## diamond cubic Si (space group #227), Rh_Si, charge +1
hybrid DFT (HSE06) results
remark: from a small supercell, whose images affect the defect strongly
distance from Rh to Si (the 4 nearest Si): 2.33 Å
stretching force constant between Rh and Si (the 4 nearest Si): 8.0 eV/Å²